When a C atom (bonded to 3 Si at 1.87 to 2.00 Å and 1 P at 1.90 Å; bonded to the added P; 1.3 Å into the 4H-SiC from the interface at the Si face (0001) of 4H-SiC) at a Si dangling bond (backed by three C) with P in place of the Si (charge 0; 0.5 Å into the 4H-SiC from the interface at the Si face (0001) of 4H-SiC) in a stack of SiO2 on the polar faces of 4H-SiC (model 3) is calculated with DFT-HSE06 (remark: one small model of the interface), the ground-state C partial charge from intrinsic atomic orbitals is -0.93 e.